DFT results

ZnNi5 (Cmmm, #65), +3% uniaxial strain along [100] | GGA-PBEsol | unit-cell parameter a: 3.608 Å | lattice parameter b: 10.37 Å | c lattice constant: 3.460 Å | volumetric mass density: 9.205 g/cc | ⟨dNN⟩: 2.428 Å | d_min(Ni–first shell): 2.410 Å
PbGe3C2 (P3m1, #156) | PET-OMat-S (machine-learned potential) | elastic constant C44: 44.64 GPa | polycrystalline Poisson's ratio ν (Hill average): 0.253 | longitudinal sound velocity vl (polycrystalline): 4.447 km/s | isotropic aggregate VS: 2.558 km/s | Debye temperature from elastic wave velocities: 320.4 K
Mn6FeAlO2 (Fm-3m, #225) | LDA+U | net magnetization: 2.59 μB/atom
rutile germanium dioxide, -0.5% uniaxial strain along [100] | GGA-PBEsol | c lattice constant: 2.889 Å | volumetric mass density: 6.155 g/cc | ⟨dNN⟩: 1.886 Å | d_min(O–first shell): 1.886 Å | d_max from O to its first coordination shell: 1.914 Å | mean strain normal to the load axis: 0.162 %; vs measured: unstrained GeO2 (rutile, P42/mnm): a = 4.394, c = 2.852 Å, density 6.2777 g/cm³ (298 K, X-ray density)
Mg3N2 (P-3m1) | HSE06 | ΔEf: -0.65 eV atom⁻¹; vs measured: Mg3N2 (Ia-3): formation enthalpy -461.2 kJ/mol (298 K)
Hf2Ti2Cd2AlGa (Pmm2) | r²SCAN | atomic volume: 18.3 Å^3/atom
Rh2MnIn (P4/mmm, #123) | HSE06 | net magnetization: 1.25 μB/atom
TiIr2B4 (Immm) | MS-PBEl (remark: doubtful: it includes the strain energy of another functional's geometry) | ΔEf: -0.48 eV atom⁻¹
MoPd (Pmma), +1.5% biaxial strain in the (100) plane | PET-OMAD-S (machine-learned potential) | atomic volume: 15.0 Å^3/atom
TiPtTe4 (P2/m, #10), at 1.5 GPa | LDA | atomic volume: 24.8 Å^3/atom
LaScPtCoZn4 (Amm2, #38) | PBEsol+DMFT | calculated electronic band gap: 0.00 eV
Pd3Te8 (R-3, #148), at 8 GPa | LDA | density of states within about 0.4 eV of the Fermi energy: 0.475 states/eV per atom